{"formula": "1T-HfSe₂ monolayer, free-standing, with adjacent upper-face and lower-face Se vacancies at minimum separation and one Zr atom", "case": "in its most strongly bound position", "xc": "r²SCAN+rVV10", "remark": "the spin state depends on the k-mesh", "Hirshfeld magnetic moment of Zr [Bohr magnetons]": 1.02, "total magnetic moment [Bohr magnetons]": 2}